Computed values

Task: estimate the r²SCAN+rVV10 result for a Fe monomer on Au(111).
Answer: shortest distance to an Au atom at the transition state of the lowest-barrier hop 2.46 angstrom, hTS of the easiest hop (zero at the clean surface's outermost atom) 1.72 angstrom, Bader charge at the saddle point of the lowest-barrier hop 0.68 e and Hirshfeld spin moment (absolute value) of the diffusing adatom at the top of the lowest hopping barrier 3.48 μB